ordered WS1.25Se0.75 [Pm, #6] (ordered Pm structure with 40% unlike-atom pairs) was studied in GFN1-xTB (tight binding), where its total energy with respect to the Pm configuration with 45% unlike-atom pairs equals 2.031 meV atom⁻¹.